DFT results

According to r2SCAN+rVV10, a single Nb adatom on monolayer 1T-SnS2 has a shortest distance to an S atom at the transition state of the lowest-barrier hop of 2.28 Å, a height above the topmost atom of the clean surface at the saddle point of the lowest-barrier hop of 0.01 Å, an atoms-in-molecules (AIM) charge at the saddle point of the minimum-barrier hop of 1.43 e and an absolute Hirshfeld spin moment of the adatom at the saddle point of the easiest hop of 0.75 Bohr magnetons.